First-principles data

PET-OMAD-S (machine-learned potential) run on Be5Sc [P6/mmm] finished: shear modulus (Hill average) = 97.07 GPa, Young's modulus (Hill average) = 220.9 GPa, elastic constant C11 = 199.5 GPa, elastic constant C12 = 57.13 GPa, elastic constant C13 = 39.50 GPa, elastic constant C33 = 244.8 GPa